Simulation summary

crystal & symmetry & theory & enthalpy of formation [eV/atom] \\
\hline
Ca2ScAu2 & P4/mbm & DFT-r2SCAN & -0.67 \\
PbRb2I2F2 & I4/mmm, #139 & r²SCAN+rVV10 & -2.04 \\